Computed values

Crystal  System  Functional  Bond order (Wiberg) between Ce and the ligand sulfuryl O  Smallest Ce–O(water) Wiberg bond index (WBI)  WBI_max(Ce–OH₂)
[Ce(CH3O3S)(H2O)8]²⁺ complex in water  tricapped trigonal prismatic, doublet, ligand bound by 1 sulfuryl O; ligand, in any protonation state: methanesulfonate  ωB97M-V/SMD//B3LYP-D4 with no outer waters  0.33  0.28  0.30